| Formula | Symmetry | Method | Enthalpy of formation [eV/atom] |
|---|---|---|---|
| Ba2PbSnO6 | P4/mmm | GGA-PBEsol | -2.03 |